DFT results

Calculations on ordered W0.2Mo0.8 (C2/m) with GGA-PBEsol yield a density of electronic states g(E) within roughly 0.2 eV on either side of the Fermi level of 0.607 states/eV per atom.